First-principles data

compound; symmetry; system; method; remark; result
a bilayer of GaSe-type GaInS2 (S-Ga-In-S from the bottom) on ZrS2 midway between AbC AccA and AbC BaaB stacking; -; sites lettered from the bottom, anions in capitals, strained to a common lattice; HSE06-D3(BJ) on r²SCAN+rVV10 geometries; "not checked against measurements; sensitive to the layer spacing, which this method didn't relax"; energy relative to AbC AccA stacking 25.07 meV per unit cell
gaseous SiMe2(tBu); -; name: (tert-butyl)dimethylsilicon; binary-encounter-Bethe (BEB) theory on G0W0 levels//ωB97X-D3(BJ); this method missed its lab check; peak value of the total electron ionisation cross-section Q_ion 22.4 Å²
clean Pd(111); -; "surface Pd atom (bonded to H and 9 Pd, and to Si of the adsorbate; 0.1 Å above the adsorbate-free surface's top heavy atom) beside reacted SiH(NMe2)3 (split into C6H18N3Si (on Pd) and H (on Pd)), coverage 0.95 per nm²"; RPBE ΔSCF on r²SCAN+rVV10 geometries; "its lab check passed, but had no case like this; other products may be lower"; "Pd 3d5/2 core-level binding energy relative to E_F (calibrated against one experimental peak) 336.02 eV; XPS chemical shift of Pd 3d5/2 from the substrate component 0.94 eV"
β-Si₃N₄(0001) slab terminated by 6.0 NH₂ and 6.0 NH per square nanometer of surface; -; "C atom (in a molecule with no bond to the surface; bonded to 3 H and N; one of 8 alike) of intact adsorbed Zr(NMe2)4, coverage 0.67 per nm²"; PBEsol ΔSCF on r²SCAN+rVV10 geometries; not checked against measurements; ΔE_B C 1s relative to Zr(NMe2)4 in the gas phase, C with 3 H and N neighbours, averaged over 8 atoms -1.04 eV
zircon-type ZrSiO₄; -; substitutional beryllium impurity at the zirconium site; r2SCAN meta-GGA; -; "distance between Be and its nearest neighbor O in the +2 charge state 1.56 Å; displacement of Be from the lattice site in charge state +2 1.11 Å; distance between Be and its nearest neighbor O in the -1 charge state 1.55 Å; displacement of Be from the lattice site in charge state -1 1.17 Å; distance between Be and its nearest neighbor O in the -2 charge state 1.57 Å; displacement of Be from the lattice site in charge state -2 1.10 Å"
Ge–Ge bond scission in GeH(GeH₃)(OH)-GeH₃ (Ge cluster model) by aqueous HF₂⁻ in the presence of NH₄⁺; -; 3 further explicit waters, etchant at 1 mol/L, its parts already together, direct path with no adduct; ωB97M-V/C-PCM//B3LYP-D4; "this method missed its lab check; a lower path may exist; ωB97M-V's barriers for Ge and SiGe are far above those from measured etch rates"; "Gibbs energy of activation at 25 °C taken as the largest increase from the reactants or any preceding minimum 138.8 kJ mol⁻¹; log10 of the pseudo-first-order Eyring rate constant per bond in s⁻¹ at 25 °C and 1 mol/L preassociated etchant -11.5"
gaseous Cp; -; name: cyclopentadienyl radical; binary-encounter-Bethe (BEB) theory on G0W0 levels//ωB97X-D3(BJ); not checked against measurements; "total electron ionization cross section at 10 eV 0.388 Å²; total electron ionization cross section at 12 eV 0.955 Å²; total electron ionization cross section at 15 eV 2.20 Å²; total electron ionization cross section at 20 eV 4.71 Å²; total electron ionization cross section at 30 eV 8.47 Å²; total electron ionization cross section at 50 eV 11.5 Å²"
θ-Al₂O₃; #12; substitutional hafnium impurity at the aluminum site complexed with a substitutional silicon impurity at the aluminum site, charge +1, spin 1/2, on the Al site with 4 O at a mean 1.77 Å and the Al site with 6 O at a mean 1.93 Å, about Cs symmetry, nucleus: Al with 4 O at 1.76 to 1.79 Å, 2.99 Å from the atom with the most spin, mean of 2 alike; r²SCAN on HSE06 geometries; this charge is never the stable one; "e²qQ/h of ²⁷Al -4.56 MHz; spin-up minus spin-down electron count in the atom's Voronoi cell 0.087 electrons"